Calculated properties

compound & space group & case & functional & remark & orientationally averaged effective hole mass (harmonic average) [m0] \\
\hline
hafnium silicate & No. 46 & - & DFT (PBE) & doubtful & 2.198 \\
zinc titanium tin oxide (Zn2TiSnO6) & No. 146 & +0.5% strain applied along the [0001] axis & vdW-DF2 & doubtful & 2.816 \\
half-Heusler NbFeBi & - & - & WC & - & 0.943 \\
ordered In0.5Ga0.5S & - & ultrathin sheet, ε_xx = +1%, other strain components zero, x ∥ shortest lattice vector & GLLB-SC & - & 3.632 \\